the aqueous cleavage of the Ga-O bond of Ga(OH)2(H2O)-OIn(OH)2(H2O) (a cluster model of an oxide of In, Ga, Zn or Sn, such as IGZO or ITO) by HCl, 3 further explicit waters, etchant at 1 mol/L, its parts already together, a path on which the metal first binds the new group
functional: r2SCAN-D4/SMD//B3LYP-D4
remark: this method missed its lab check; in ωB97M-V/SMD it lies below a neighboring minimum, so is no barrier from that side; includes the metal's uptake of water; the metal may hold too few waters; forms with a further bridge, which can be much lower, were left out
Gibbs energy at 25 °C of the second transition state, where the gallium–oxygen bond breaks, referenced to infinitely separated reactants: -63.8 kJ/mol

reaction Mo((CH3)3CN)2(N(CH3)2)2(g) + 2 SiH4(g) → MoSi2(s) + 2 CH3C(CH2)CH3(g) + 2 CH3NCH2(g) + 3 H2(g) + 2 NH3(g)
functional: r2SCAN+rVV10//rev-vdW-DF2
remark: this method missed its lab check, putting depositions too far uphill
electronic reaction energy ΔEr: 0.54 eV
ΔrG at 200 °C, pi = 1 bar for every gas: -3.74 eV
ΔrG at 300 °C, pi = 1 bar for every gas: -4.58 eV
ΔrG at 400 °C, pi = 1 bar for every gas: -5.42 eV

indium monophosphide, native In interstitial (Inᵢ), charge +2, spin 1/2, about Td symmetry, nucleus: P with 4 In at 2.52 to 2.57 Å, 4.96 Å from the atom with the most spin, mean of 12 alike
functional: PBEsol on HSE06 geometries
N↑ − N↓ in the atom's Voronoi cell: 0.003 electrons

the reaction MoOCl4* → MoOCl3* + Cl* on Mo(321)
functional: optB88-vdW//rev-vdW-DF2
remark: this method puts whole depositions too far uphill
energy of reaction with all species adsorbed separately: -1.64 eV

aluminium nitride, interstitial C (Cᵢ), charge 0, spin 1, about Cs symmetry, nucleus: Al with 4 N at 1.81 to 1.87 Å, 2.81 Å from the atom with the most spin
functional: r2SCAN on HSE06 geometries
remark: the ground state is unsure
quadrupole coupling constant CQ(²⁷Al): 6.12 MHz
N↑ − N↓ in the atom's Voronoi cell: 0.041 electrons

isolated system of one neutral vanadium atom and one neutral platinum atom, lowest electronic state found, relative to the separated-atom limit
functional: scalar-relativistic PBE0
remark: not checked against measurements
interaction energy ΔE_int at 0.7 Å: 706.7 eV
interaction energy ΔE_int at 0.8 Å: 403.5 eV
interaction energy ΔE_int at 0.9 Å: 237.4 eV

isolated system of one neutral lithium atom and one neutral lutetium atom, lowest-lying state found, central collision (b = 0), energy in the centre-of-mass frame
functional: scalar-relativistic PBE0
remark: not checked against measurements
turning-point distance for a collision energy of 1000 eV: 0.3437 Å
turning-point distance for a collision energy of 3000 eV: 0.2168 Å

diamond (carbon), native C interstitial (Cᵢ), charge +1, spin 1/2, about D2 symmetry, nucleus: C with 4 C at 1.49 to 1.55 Å, 2.23 Å from the atom with the most spin, mean of 4 alike
functional: HSE06
¹³C hyperfine tensor eigenvalue with the smallest absolute value: 21.9 MHz
middle principal component of the carbon-13 HFC tensor (ordered by magnitude): 22.0 MHz
¹³C hyperfine tensor eigenvalue with the largest absolute value: 34.3 MHz
core-polarization contribution to the ¹³C isotropic hyperfine coupling constant: -3.64 MHz

low-cristobalite SiO₂(101) carrying 4.9 single silanol (≡Si–OH) sites per nm², etch step (*O)3SiCl + HF(g) → (*O)3SiF + HCl(g) (HF replacing Cl), 1.63 nm² supercell
functional: transition-state theory on HSE06-D3(BJ)//r2SCAN+rVV10 with a CCSD(T) cluster correction
remark: r2SCAN+rVV10 missed its lab check on barriers; a higher saddle may lie on the way
common logarithm of the rate in s⁻¹ per empty site for crossing the barrier from the gas at 1 Torr and 250 °C: -10.8
common logarithm of the rate in s⁻¹ per empty site for crossing the barrier from the gas at 1 Torr and 600 °C: -5.4
log10 of the rate constant in s⁻¹ for reaction from the adsorbed state at 25 °C: -21.3
log10 of the rate constant in s⁻¹ for reaction from the adsorbed state at 250 °C: -6.6
log10 of the rate constant in s⁻¹ for reaction from the adsorbed state at 600 °C: 1.2

O_Te–V_Te complex with the vacancy across the layer in free-standing monolayer 2H-MoTe₂
functional: HSE06
remark: may be a broken-symmetry spin state; such sites, shapes and spins missed their lab check
total magnetic moment (spin only) in charge state -1: 1 Bohr magnetons

second transition state in the aqueous cleavage of the Si-N bond of SiF3-N(SiH3)2 (a cluster model of silicon nitride) by F⁻, 3 further explicit waters, etchant at 1 mol/L, associative path; at this point: Si-O forms
functional: B3LYP-D4/C-PCM
internuclear distance of the scissile Si–N bond to the leaving group: 1.765 Å
magnitude of the imaginary vibrational frequency: 83 cm-1
internuclear distance of the nascent Si–O bond: 2.721 Å
entering group–reaction centre–leaving group angle: 79 °

m-hafnium(IV) oxide, vacancy on the O sublattice adjacent to a Sn dopant on a Hf site (VO–SnHf), minimum-energy configuration at every charge state
functional: HSE06
remark: not checked against measurements
minimum principal component of the elastic dipole tensor for q = 0 (positive = expansive): -2.4 eV
middle principal value of the elastic dipole tensor Pij at q = 0 (positive = expands the crystal): 1.8 eV
P1 in the 0 charge state (elastic dipole principal values ordered P1 ≥ P2 ≥ P3, positive for dilatation of the crystal): 3.2 eV

Al in Fm-3m, free-standing 0.42 nm thick (110) film, 3 atomic layers, 300 K, current along [1-10]
functional: r²SCAN
remark: not checked against measurements
ballistic conductance per unit width at E − EF = -0.2 eV: 8.36 G₀/nm
ballistic conductance per unit width at E − EF = -0.1 eV: 8.77 G₀/nm
ballistic conductance per unit width at E − EF = +0.1 eV: 9.22 G₀/nm
ballistic conductance per unit width at E − EF = +0.2 eV: 9.27 G₀/nm

amorphous Al₂O₃ surface at a coverage of 7.2 F atoms per nm², F atom (bonded to Mo, and to Al of the surface) of intact adsorbed MoF6, θ = 0.90 nm⁻²
functional: r2SCAN+rVV10
remark: one small patch, and a learned potential made the glass; the surface is metastable, as it has a lower form; at best metastable, as a reacted form is lower
length of the F–Mo bond: 1.95 Å
d(F–Al_surf): 1.95 Å
height z (z = 0 at the top heavy atom of the adsorbate-free surface): 0.0 Å

borophosphosilicate glass (Si₂₈B₆P₄O₇₅, B:P:Si = 3:2:14), one Kr atom, diffusion bottleneck of a single cell, in an Si5B2O7 ring, centered 2.01 Å from the closest atom of the guest-free glass, closest contact d(Kr–O) = 2.63 Å
functional: r2SCAN+rVV10
remark: not checked against measurements; the glass is a bond-switching model; bonds of the glass change; counted from a lower form of the glass
permeation barrier (highest point on the lowest-barrier path through the glass, relative to the free gas): 2.20 eV
activation energy for diffusion, from the most stable site to the top of the easiest path through the glass: 2.42 eV
zero-point energy correction to the permeation barrier: 0.02 eV

gas-phase dissociative ionization e⁻ + RhCp(CO)(SMe2) → RhCp(SMe2)⁺ + CO + 2 e⁻
functional: r2SCAN-D4//ωB97X-D3(BJ)
remark: not checked against measurements
minimum energy thermochemically required for the reaction at 0 K: 8.46 eV